Calculated properties

With r²SCAN, we obtain for IrAuZn2 (space group P4/mmm) a field gradient Vzz (Zn) of 1.75 ×10²¹ V/m², a field gradient's asymmetry (Zn) of 0.00, a quadrupole coupling size (Zn) of 5.16 MHz and a highest NQR line (Zn) of 1.55 MHz.